Simulation summary

Ti$_{2}$NbAl$_{3}$(010) slab (space group Cmmm, No. 65)
functional: r2SCAN
E$_{surf}$: 1.8 J m⁻²

TiV$_{2}$MoO$_{10}$ (space group P4/n, No. 85)
functional: HSE06
computed band gap E$_{g}$: 2.6 eV

Ga$_{2}$S$_{3}$(001) slab (space group I4$_{1}$/amd, No. 141)
functional: r2SCAN
valence band maximum below the vacuum level: 6.1 eV

AuTa$_{14}$C$_{7}$S$_{14}$ (space group R$\bar{3}$, No. 148)
functional: r2SCAN
bulk elastic modulus: 68 GPa